Relaxed structures from a DFT study of interstitial N near the interface of amorphous Al2O3 on amorphous InGaZnO4

They can include metastable forms and reference structures, such as a clean host or a free molecule. Learned potentials proposed many of the starting structures, and made any amorphous part.

A periodic cell (Al52Ga20In20NO158Zn20, charge +2, net moment 1 μB), relaxed in r2SCAN:
271
Lattice="11 0 0 0 11 0 0 0 25.6374" pbc="T T T"
O 7.56 9.496 0.224
O 0.268 9.929 0.235
Ga 8.288 3.774 0.32
In 2.562 3.953 0.51
Zn 6.953 0.275 0.685
Zn 3.552 0.545 0.688
O 5.677 7.199 0.653
In 9.398 9.099 1.047
Ga 5.677 5.313 1.078
O 8.96 5.348 1.102
In 3.56 7.521 1.087
O 1.379 7.73 1.143
O 5.845 3.244 1.178
In 10.943 6.149 1.163
O 3.824 5.392 1.336
O 9.081 2.674 1.603
Zn 10.982 2.91 1.637
O 3.324 9.839 1.632
O 0.411 0.986 1.74
O 3.095 2.2 1.666
Zn 1.447 9.654 1.839
O 0.935 4.485 2.176
O 5.818 0.298 2.362
O 8.776 10.63 2.435
O 9.635 7.564 2.535
Ga 5.768 2.132 2.57
O 6.379 5.571 2.865
Zn 8.439 5.838 2.953
Ga 10.352 0.318 3.067
O 4.272 7.711 3.1
Ga 2.835 2.021 3.458
Zn 8.84 2.895 3.496
O 0.386 9.748 3.502
In 4.238 9.89 3.526
O 1.021 6.711 3.734
O 7.138 2.124 3.824
O 4.584 2.7 3.907
Zn 4.967 4.709 3.958
Ga 1.321 4.872 3.983
Ga 10.719 7.999 3.972
In 7.346 10.926 4.09
O 9.375 4.56 4.247
O 2.909 0.391 4.274
Zn 2.842 7.124 4.259
In 6.013 7.331 4.279
O 1.613 3.015 4.353
O 10.092 1.479 4.471
O 5.997 9.398 4.488
O 3.196 5.198 4.594
O 7.921 6.894 4.96
O 2.916 8.828 5.144
Zn 1.558 10.184 5.062
O 8.742 10.042 5.413
Ga 5.76 2.449 5.475
O 6.177 4.268 5.527
Zn 0.148 2.935 5.657
O 10.649 8.145 5.782
O 6.623 0.917 5.938
O 0.86 4.9 5.941
In 8.286 4.995 5.935
O 5.072 6.826 6.135
In 9.744 0.526 6.414
In 2.817 4.082 6.415
In 8.639 8.229 6.527
O 4.198 2.392 6.611
Zn 0.278 6.54 6.727
O 0.769 10.733 6.76
In 3.846 8.265 6.928
Zn 2.818 0.924 7.014
O 9.78 2.597 7.039
O 1.561 2.504 7.166
Zn 5.7 5.376 7.325
O 4.176 10.375 7.289
O 9.383 6.319 7.356
O 1.709 7.674 7.639
In 6.363 10.808 7.63
O 7.466 4.411 7.781
O 7.061 8.815 7.776
Ga 0.769 9.279 7.92
O 8.458 0.39 8.099
O 4.038 4.541 8.119
In 8.112 2.531 8.47
O 6.1 1.839 8.648
Ga 4.43 2.662 8.56
In 0.276 3.03 8.746
O 10.12 9.026 8.764
Zn 8.595 5.537 8.99
O 4.194 8.286 9.029
O 3.339 1.127 9.072
Ga 3.87 10.185 9.191
O 5.991 6.082 9.269
O 1.947 9.765 9.348
O 9.476 3.82 9.611
Zn 2.193 7.613 9.602
In 6.322 8.125 9.595
O 10.929 1.21 9.734
O 5.692 10.323 9.843
In 9.402 10.846 9.917
O 1.652 3.913 10.031
Zn 1.674 0.55 10.074
Ga 4.557 5.245 10.08
O 8.318 7.037 10.309
O 4.523 3.382 10.373
Ga 9.982 7.912 10.351
Zn 6.164 1.24 10.531
O 8.108 1.442 10.532
O 0.467 6.898 10.457
O 3.156 6.362 10.698
Ga 2.882 3.05 11.186
O 9.819 9.429 11.433
In 9.289 2.771 11.557
In 1.128 5.293 11.645
O 2.276 1.403 11.682
Zn 7.28 5.92 11.653
O 3.423 9.25 11.736
O 5.349 5.785 11.895
Ga 4.249 7.393 11.881
O 5.973 8.361 11.965
O 5.174 1.099 12.135
Zn 5.083 10.213 12.141
O 0.021 3.46 12.335
O 8.142 4.37 12.299
O 2.75 4.234 12.585
O 10.235 0.83 12.763
Ga 0.992 1.453 12.95
Ga 10.591 9.9 13.1
Ga 2.421 9.029 13.292
Zn 4.36 4.816 13.4
O 0.657 8.321 13.445
O 3.425 7.341 13.493
Ga 5.851 1.83 13.622
O 7.725 1.961 13.643
O 0.274 5.639 13.623
O 8.041 7.2 13.706
Ga 6.522 8.386 13.784
O 1.414 10.709 13.768
O 5.82 3.637 13.878
Al 7.671 3.785 13.887
Al 10.998 3.965 14.127
O 6.232 10.151 14.053
O 0.946 2.47 14.4
O 9.515 9.988 14.577
O 7.188 5.423 14.719
Al 0.522 7.009 14.664
In 9.267 1.108 14.831
O 9.33 3.574 14.798
N 8.136 6.422 14.771
O 3.111 9.248 15.072
O 4.122 5.668 15.329
Al 3.631 7.493 15.321
O 5.723 7.602 15.301
O 5.277 1.401 15.361
O 1.964 6.731 15.605
Al 1.938 10.469 15.571
Al 6.17 10.905 15.661
O 3.059 3.4 15.821
Al 5.765 5.737 15.901
O 10.335 7.376 15.927
O 0.603 4.254 16.017
Al 2.433 5.045 16.04
Al 1.419 2.502 16.113
Al 9.87 9.119 16.066
O 7.799 0.3 16.22
O 2.301 0.992 16.275
Al 4.588 2.743 16.386
O 0.496 9.798 16.381
O 10.55 1.83 16.526
O 8.248 8.488 16.527
Al 9.799 3.499 16.65
O 5.763 4.114 16.744
Al 8.843 6.76 16.731
O 5.513 9.758 16.805
Al 6.552 8.302 16.943
O 8.881 5.013 17.055
O 8.063 2.714 17.273
O 6.791 6.438 17.264
O 3.953 7.643 17.276
Al 7.296 4.22 17.61
O 2.769 10.177 17.728
Al 7.883 1.067 17.807
O 2.501 5.21 17.813
O 4.321 1.953 17.927
Al 4.2 9.288 17.88
O 1.557 2.587 18.04
Al 2.663 1.047 18.15
Al 1.036 9.621 18.087
Al 2.76 6.851 18.341
O 10.317 3.498 18.486
O 1.418 7.947 18.501
Al 10.881 1.767 18.625
O 10.268 9.126 18.602
O 6.466 0.48 18.667
Al 1.183 4.286 18.657
O 6.677 8.453 18.743
O 0.907 0.238 18.836
O 9.323 0.776 18.771
O 8.965 6.842 18.782
O 0.134 5.73 18.875
Al 7.172 6.743 19.106
Al 9.479 5.002 19.152
Al 10.78 7.452 19.189
O 7.488 4.79 19.281
Al 5.125 1.511 19.484
O 4.538 9.337 19.666
Al 9.489 10.283 19.691
Al 6.362 9.949 19.835
O 3.356 0.907 19.896
O 3.475 6.716 19.946
O 5.961 6.379 20.348
O 0.431 1.941 20.436
O 6.013 2.817 20.442
O 1.883 4.238 20.351
O 7.993 10.104 20.514
Al 0.962 0.228 20.731
Al 6.13 4.622 20.829
Al 4.842 7.759 20.772
O 2.045 9.773 20.84
O 5.577 0.362 20.9
O 9.688 4.836 20.901
O 0.05 7.5 20.942
Al 3.741 10.482 20.962
Al 2.935 5.479 21.077
O 10.433 10.409 21.118
Al 1.271 3.007 21.492
O 6.188 8.773 21.491
O 4.368 4.579 21.646
Al 6.604 1.673 21.835
Al 0.009 5.833 21.79
Al 1.632 8.201 21.769
O 3.584 8.246 22.009
O 1.774 6.304 22.123
Al 7.581 9.62 22.168
O 8.273 2.368 22.255
O 7.183 4.87 22.311
Al 8.882 4.228 22.398
O 1.003 0.502 22.54
O 2.66 2.502 22.535
O 0.328 3.986 22.597
O 3.857 10.956 22.764
Al 4.131 3.388 22.941
Al 10.6 10.272 22.898
O 6.984 0.119 23.016
O 9.055 9.096 23.016
O 5.601 2.418 23.128
O 9.763 5.973 23.083
Al 2.466 0.883 23.327
O 0.75 8.869 23.27
O 5.013 6.455 23.576
Al 4.131 7.927 23.64
Al 6.567 5.777 23.72
Al 9.26 7.483 23.787
Al 5.342 10.849 23.752
Al 8.708 1.756 23.884
O 9.999 0.56 24.198
O 9.303 3.572 24.224
O 7.562 7.184 24.207
Al 0.092 3.954 24.326
O 5.345 9.141 24.253
O 4.055 3.492 24.704
O 2.817 8.062 24.774
O 2.147 0.544 24.982
Al 5.711 2.663 25.03
Al 1.035 8.407 25.016
O 6.681 4.626 25.102
O 5.194 0.829 25.239
O 7.497 1.973 25.184
O 0.994 5.169 25.199
O 10.263 7.673 25.238
Al 6.539 8.243 25.213
O 0.594 2.599 25.338
Al 0.442 0.764 25.511

A periodic cell (Al52Ga20In20NO158Zn20, charge +3), relaxed in r2SCAN:
271
Lattice="11 0 0 0 11 0 0 0 25.6374" pbc="T T T"
Ga 8.303 3.769 0.315
O 7.564 9.495 0.252
O 0.276 9.938 0.27
In 2.587 3.967 0.514
Zn 6.948 0.272 0.687
Zn 3.551 0.551 0.695
O 5.697 7.199 0.673
Ga 5.702 5.317 1.085
O 8.976 5.346 1.099
In 3.581 7.524 1.103
In 9.407 9.108 1.058
O 5.866 3.256 1.188
In 10.95 6.163 1.167
O 1.396 7.737 1.173
O 3.849 5.392 1.377
O 9.099 2.678 1.608
Zn 0 2.929 1.644
O 3.12 2.214 1.674
O 3.341 9.85 1.657
O 0.441 1.006 1.764
Zn 1.464 9.662 1.852
O 0.938 4.507 2.208
O 5.835 0.307 2.392
O 8.794 10.638 2.465
Ga 5.78 2.145 2.575
O 9.642 7.576 2.562
O 6.408 5.588 2.887
Zn 8.458 5.847 2.937
Ga 10.364 0.348 3.073
O 4.304 7.727 3.122
Ga 2.857 2.039 3.459
Zn 8.839 2.923 3.486
O 0.396 9.774 3.513
In 4.28 9.912 3.531
O 7.146 2.147 3.838
O 1.028 6.749 3.793
O 4.601 2.736 3.914
Zn 4.973 4.738 3.946
Ga 1.346 4.904 3.985
Ga 10.724 8.038 3.991
In 7.363 10.943 4.099
O 2.965 0.425 4.303
O 9.377 4.578 4.254
Zn 2.852 7.171 4.26
In 6.041 7.348 4.303
O 1.675 3.046 4.392
O 10.11 1.514 4.485
O 6.022 9.414 4.529
O 3.22 5.248 4.617
O 7.948 6.94 5.003
Zn 1.598 10.216 5.02
O 2.955 8.86 5.169
Ga 5.771 2.469 5.465
O 8.75 10.078 5.454
Zn 0.137 2.97 5.636
O 6.184 4.285 5.557
O 10.693 8.223 5.818
O 6.629 0.943 5.944
O 0.857 4.904 5.926
In 8.29 5.032 5.931
O 5.148 6.851 6.205
In 9.758 0.569 6.422
In 2.806 4.067 6.375
O 4.193 2.402 6.618
In 8.666 8.269 6.562
Zn 0.315 6.559 6.666
O 0.82 10.798 6.723
In 3.88 8.268 6.947
Zn 2.788 0.919 6.993
O 9.776 2.639 7.059
O 1.552 2.523 7.171
Zn 5.719 5.349 7.333
O 9.445 6.341 7.33
O 4.208 10.366 7.32
O 1.749 7.68 7.59
In 6.363 10.838 7.627
O 7.495 4.484 7.816
O 7.084 8.863 7.825
Ga 0.773 9.281 7.783
O 8.446 0.443 8.108
O 4.013 4.576 8.12
Ga 4.391 2.648 8.542
In 8.105 2.576 8.474
O 6.092 1.881 8.634
O 10.114 9.077 8.641
In 0.262 3.005 8.749
Zn 8.77 5.533 8.959
O 3.315 1.112 9.066
O 4.235 8.273 9.093
Ga 3.868 10.181 9.201
O 1.933 9.732 9.291
O 5.95 6.021 9.43
Zn 2.068 7.662 9.558
In 6.355 8.139 9.614
O 10.937 1.181 9.708
O 9.475 3.814 9.678
O 5.655 10.389 9.92
In 9.379 10.882 9.904
O 1.694 3.843 10.012
Ga 4.332 5.226 9.996
Zn 1.66 0.509 10.057
O 8.311 7.063 10.186
Ga 9.963 7.955 10.173
O 4.486 3.368 10.35
O 0.36 6.828 10.309
Zn 6.126 1.347 10.518
O 8.082 1.482 10.553
O 2.984 6.402 10.675
Ga 2.896 2.981 11.231
Zn 6.903 5.611 11.177
O 9.852 9.417 11.354
In 1.089 5.23 11.506
O 2.266 1.335 11.692
In 9.199 2.753 11.688
Ga 4.185 7.444 11.713
O 3.415 9.326 11.72
O 5.114 5.746 11.857
O 5.957 8.323 11.878
Zn 5.129 10.336 12.026
O 5.242 1.249 12.187
O 10.953 3.472 12.322
O 8.136 4.671 12.322
N 9.278 6.313 12.41
O 2.713 4.22 12.575
O 10.242 0.808 12.761
Ga 1.005 1.412 12.985
Ga 10.615 9.887 13.041
O 8.809 7.059 13.087
O 0.795 8.325 13.288
Ga 2.496 9.203 13.322
Zn 4.299 4.834 13.441
O 0.3 5.65 13.464
Ga 5.961 2.018 13.645
O 7.858 2.203 13.601
O 3.938 7.615 13.558
Ga 5.748 8.373 13.775
O 1.389 10.712 13.848
O 5.922 3.837 13.891
Al 7.737 4.111 14.038
O 5.998 10.145 14.024
Al 0.053 3.993 14.12
O 1.01 2.514 14.356
Al 0.591 7.018 14.486
O 9.496 9.927 14.491
In 9.258 1.071 14.828
O 9.388 3.818 14.813
O 7.449 5.646 14.99
O 3.06 9.227 15.124
O 5.341 1.487 15.337
O 4.141 5.674 15.341
O 10.145 7.22 15.445
Al 3.633 7.486 15.436
O 5.718 7.592 15.43
O 1.98 6.707 15.453
Al 6.094 10.903 15.64
Al 1.892 10.403 15.729
O 3.076 3.393 15.832
Al 5.833 5.714 15.891
Al 9.804 8.952 15.922
O 0.659 4.297 15.958
Al 2.439 5.035 16.048
Al 1.404 2.521 16.098
Al 8.608 6.492 16.111
O 7.757 0.285 16.169
O 2.223 0.987 16.287
O 10.502 1.887 16.404
Al 4.597 2.756 16.427
O 8.23 8.264 16.399
O 0.398 9.632 16.384
Al 9.764 3.551 16.673
O 5.764 4.1 16.762
O 5.489 9.744 16.818
Al 6.573 8.27 16.999
O 8.054 2.766 17.211
O 8.912 5.113 17.177
O 3.848 7.649 17.307
O 6.711 6.395 17.392
Al 7.283 4.28 17.665
O 2.67 10.133 17.659
Al 7.866 1.107 17.767
O 2.449 5.24 17.808
O 4.279 1.912 17.923
Al 4.144 9.296 17.882
O 1.511 2.595 18.034
Al 0.912 9.569 18.134
Al 2.604 1.04 18.158
Al 2.69 6.856 18.417
O 10.295 3.502 18.487
O 6.463 0.513 18.649
O 1.335 7.926 18.562
O 9.31 0.799 18.736
Al 10.866 1.793 18.705
Al 1.15 4.306 18.689
O 10.19 9.098 18.684
O 0.867 0.227 18.831
O 6.76 8.506 18.755
O 0.105 5.732 18.934
Al 7.207 6.782 19.191
Al 9.451 5.026 19.275
Al 10.675 7.432 19.336
O 7.481 4.707 19.359
O 8.938 6.81 19.352
Al 5.097 1.496 19.489
O 4.529 9.32 19.643
Al 9.449 10.319 19.713
Al 6.361 9.964 19.838
O 3.318 0.862 19.882
O 3.451 6.719 19.986
O 1.903 4.235 20.359
O 5.937 6.37 20.353
O 0.45 1.938 20.461
O 5.973 2.787 20.463
O 7.964 10.214 20.557
Al 0.968 0.211 20.748
Al 6.139 4.606 20.82
Al 4.842 7.749 20.784
O 5.538 0.339 20.892
O 2.035 9.752 20.851
O 9.779 4.688 20.988
Al 3.736 10.45 20.98
Al 2.951 5.467 21.119
O 0.098 7.467 21.054
O 10.422 10.426 21.128
Al 1.311 3.001 21.512
O 6.203 8.767 21.469
O 4.385 4.57 21.667
Al 6.591 1.646 21.841
Al 1.649 8.181 21.813
Al 0.061 5.778 21.872
O 3.607 8.278 22.025
O 1.834 6.292 22.199
Al 7.58 9.616 22.178
O 8.255 2.343 22.272
O 7.18 4.863 22.318
Al 8.853 4.19 22.423
O 2.707 2.459 22.519
O 1.006 0.497 22.553
O 0.478 4.002 22.666
O 3.859 10.933 22.785
Al 4.149 3.371 22.948
Al 10.603 10.267 22.908
O 6.969 0.105 23.03
O 9.06 9.089 23.02
O 5.609 2.394 23.15
O 9.783 5.938 23.134
Al 2.474 0.865 23.336
O 0.769 8.886 23.305
O 5.021 6.462 23.598
Al 6.574 5.78 23.721
Al 4.14 7.932 23.657
Al 9.278 7.471 23.79
Al 5.339 10.845 23.774
Al 8.709 1.733 23.893
O 10.006 0.549 24.219
O 9.325 3.545 24.219
O 7.576 7.184 24.212
O 5.357 9.139 24.274
Al 0.11 3.96 24.354
O 4.07 3.495 24.713
O 2.831 8.07 24.801
O 2.151 0.543 24.995
Al 5.723 2.661 25.038
Al 1.048 8.419 25.039
O 6.7 4.628 25.107
O 7.506 1.969 25.2
O 1.009 5.173 25.239
Al 6.556 8.238 25.222
O 5.201 0.827 25.266
O 10.274 7.683 25.254
O 0.607 2.603 25.366
Al 0.449 0.771 25.526

A periodic cell (Al52Ga20In20NO158Zn20, charge +3), relaxed in r2SCAN:
271
Lattice="11 0 0 0 11 0 0 0 25.6374" pbc="T T T"
O 7.567 9.496 0.238
Ga 8.293 3.771 0.333
O 0.276 9.93 0.257
In 2.574 3.952 0.528
Zn 6.965 0.275 0.7
Zn 3.561 0.536 0.697
O 5.679 7.192 0.651
Ga 5.689 5.311 1.094
O 8.969 5.348 1.104
In 3.569 7.517 1.103
In 9.405 9.1 1.06
O 5.865 3.247 1.19
In 10.95 6.151 1.174
O 1.39 7.729 1.163
O 3.837 5.387 1.362
O 9.096 2.671 1.606
O 3.121 2.194 1.677
Zn 10.995 2.914 1.651
O 3.334 9.837 1.655
O 0.434 0.992 1.754
Zn 1.457 9.652 1.854
O 0.947 4.49 2.188
O 5.824 0.294 2.378
O 8.781 10.639 2.436
Ga 5.768 2.13 2.576
O 9.641 7.568 2.552
O 6.396 5.578 2.879
Zn 8.451 5.843 2.952
Ga 10.357 0.325 3.063
O 4.294 7.709 3.116
Ga 2.851 2.016 3.466
Zn 8.838 2.902 3.494
O 0.389 9.755 3.509
In 4.255 9.89 3.543
O 7.142 2.125 3.829
O 1.019 6.718 3.763
O 4.595 2.71 3.919
Zn 4.981 4.715 3.962
Ga 1.338 4.878 3.986
Ga 10.719 8.013 3.99
In 7.352 10.922 4.092
O 9.387 4.562 4.243
O 2.94 0.402 4.316
Zn 2.844 7.136 4.251
In 6.031 7.332 4.306
O 1.64 3.021 4.357
O 10.101 1.489 4.464
O 6.006 9.398 4.517
O 3.215 5.215 4.606
O 7.944 6.91 4.979
Zn 1.571 10.185 5.052
O 2.931 8.828 5.157
O 8.752 10.032 5.407
Ga 5.781 2.449 5.47
O 6.199 4.266 5.541
Zn 0.152 2.937 5.636
O 10.685 8.181 5.809
O 6.634 0.916 5.94
O 0.874 4.887 5.937
In 8.301 5.005 5.927
O 5.125 6.82 6.187
In 9.753 0.528 6.389
In 2.828 4.071 6.399
O 4.218 2.401 6.622
In 8.66 8.239 6.553
Zn 0.317 6.538 6.693
O 0.781 10.748 6.746
In 3.857 8.242 6.937
Zn 2.835 0.909 6.976
O 9.791 2.595 7.028
O 1.579 2.489 7.142
Zn 5.732 5.343 7.341
O 9.434 6.316 7.32
O 4.197 10.357 7.288
O 1.735 7.658 7.625
In 6.366 10.804 7.627
O 7.495 4.449 7.803
O 7.076 8.82 7.811
Ga 0.762 9.253 7.847
O 8.462 0.394 8.069
O 4.04 4.559 8.125
In 8.119 2.534 8.444
O 6.11 1.839 8.646
Ga 4.427 2.637 8.56
In 0.311 3 8.721
O 10.118 9.014 8.716
Zn 8.747 5.527 8.955
O 4.218 8.262 9.046
O 3.326 1.108 9.06
Ga 3.866 10.171 9.174
O 1.939 9.742 9.304
O 5.984 6.009 9.428
O 9.521 3.8 9.581
Zn 2.133 7.651 9.608
In 6.331 8.112 9.618
O 10.919 1.215 9.766
O 5.66 10.338 9.883
In 9.402 10.824 9.864
O 1.693 3.867 10.018
Ga 4.399 5.22 10.024
Zn 1.659 0.514 10.059
O 8.303 7.024 10.231
Ga 9.954 7.897 10.31
O 4.511 3.366 10.361
O 0.422 6.863 10.419
Zn 6.178 1.264 10.54
O 8.117 1.419 10.506
O 3.069 6.367 10.694
Ga 2.894 2.983 11.203
Zn 7.051 5.577 11.203
O 9.819 9.419 11.39
In 9.344 2.715 11.502
In 1.143 5.264 11.601
O 2.276 1.337 11.682
O 3.35 9.251 11.729
O 5.251 5.773 11.93
Ga 4.194 7.382 11.868
O 5.886 8.388 11.953
Zn 4.989 10.274 12.04
O 5.165 1.163 12.144
O 8.077 4.306 12.165
O 0.02 3.465 12.307
O 2.759 4.183 12.581
O 10.255 0.817 12.771
Ga 1.026 1.397 12.982
Ga 10.567 9.885 13.063
Ga 2.402 9.042 13.317
Zn 4.347 4.795 13.415
O 3.419 7.369 13.511
O 0.632 8.318 13.45
Ga 5.866 1.868 13.637
O 7.738 1.945 13.621
O 0.361 5.614 13.59
O 8.063 7.471 13.639
Al 7.731 3.766 13.813
Ga 6.327 8.446 13.761
O 1.406 10.691 13.821
O 5.902 3.707 13.92
N 8.339 6.322 13.98
Al 0.026 3.956 14.087
O 6.164 10.203 14.06
O 0.983 2.479 14.382
O 9.472 9.964 14.528
O 7.39 5.627 14.563
Al 0.525 6.978 14.635
O 9.345 3.586 14.742
In 9.261 1.093 14.826
O 3.103 9.241 15.101
O 4.121 5.684 15.336
Al 3.591 7.492 15.343
O 5.729 7.61 15.308
O 5.285 1.446 15.372
O 1.938 6.734 15.627
Al 1.931 10.445 15.633
Al 6.145 10.929 15.676
O 3.062 3.412 15.829
O 10.256 7.298 15.843
Al 5.774 5.794 15.882
O 0.596 4.253 16.01
Al 9.855 9.073 15.974
Al 1.415 2.505 16.106
Al 2.417 5.047 16.053
O 7.793 0.285 16.217
O 2.285 0.994 16.288
Al 4.6 2.78 16.395
O 0.455 9.745 16.394
O 10.542 1.839 16.494
O 8.272 8.431 16.535
Al 9.806 3.518 16.62
O 5.812 4.154 16.676
O 5.512 9.756 16.816
O 8.858 5.035 16.964
Al 8.94 6.788 16.972
Al 6.567 8.31 16.959
O 8.07 2.716 17.251
O 6.789 6.447 17.27
O 3.95 7.635 17.285
Al 7.32 4.23 17.589
O 2.741 10.16 17.7
Al 7.886 1.07 17.801
O 2.49 5.212 17.826
O 4.325 1.989 17.934
Al 4.186 9.287 17.882
O 1.54 2.592 18.042
Al 1.008 9.603 18.112
Al 2.656 1.054 18.152
Al 2.774 6.843 18.367
O 10.293 3.501 18.477
O 1.428 7.934 18.533
Al 10.876 1.769 18.634
O 6.467 0.484 18.663
Al 1.181 4.287 18.674
O 10.277 9.091 18.681
O 0.902 0.235 18.838
O 9.327 0.768 18.763
O 8.963 6.825 18.837
O 6.696 8.447 18.755
O 0.107 5.725 18.883
Al 7.147 6.726 19.127
Al 9.48 4.96 19.237
O 7.521 4.785 19.268
Al 10.822 7.445 19.274
Al 5.13 1.511 19.486
O 4.536 9.328 19.663
Al 9.484 10.287 19.712
Al 6.36 9.948 19.844
O 3.363 0.891 19.878
O 3.479 6.707 19.973
O 0.434 1.948 20.438
O 1.873 4.249 20.368
O 5.951 6.353 20.359
O 6.021 2.813 20.451
O 7.987 10.119 20.528
Al 0.958 0.228 20.742
Al 4.842 7.752 20.793
O 2.04 9.771 20.848
O 5.574 0.357 20.899
Al 6.107 4.604 20.87
O 9.71 4.806 20.961
O 0.071 7.468 21.009
Al 3.742 10.475 20.969
Al 2.939 5.474 21.109
O 10.428 10.419 21.137
Al 1.282 2.999 21.509
O 6.197 8.761 21.487
O 4.367 4.561 21.663
Al 6.608 1.66 21.849
Al 1.651 8.203 21.811
Al 0.043 5.803 21.87
O 3.592 8.266 22.023
O 1.807 6.304 22.176
Al 7.584 9.612 22.18
O 8.272 2.362 22.274
O 7.179 4.87 22.328
Al 8.866 4.218 22.441
O 1.005 0.513 22.547
O 2.675 2.486 22.535
O 0.384 3.997 22.632
O 3.862 10.952 22.77
Al 10.603 10.275 22.916
O 6.982 0.11 23.021
Al 4.134 3.374 22.962
O 9.06 9.089 23.024
O 5.607 2.41 23.139
O 9.767 5.957 23.128
Al 2.472 0.874 23.337
O 0.763 8.883 23.294
O 5.013 6.455 23.558
Al 6.565 5.782 23.737
Al 4.136 7.928 23.656
Al 9.263 7.48 23.808
Al 5.344 10.847 23.766
Al 8.717 1.747 23.901
O 10.008 0.555 24.215
O 9.317 3.56 24.234
O 7.563 7.188 24.217
O 5.352 9.139 24.263
Al 0.105 3.951 24.353
O 4.063 3.487 24.721
O 2.824 8.062 24.791
O 2.156 0.534 24.991
Al 5.72 2.658 25.044
Al 1.044 8.412 25.038
O 6.688 4.626 25.111
O 7.504 1.969 25.196
O 1.005 5.17 25.219
Al 6.546 8.247 25.227
O 5.202 0.826 25.253
O 10.272 7.678 25.254
O 0.612 2.595 25.356
Al 0.456 0.763 25.528
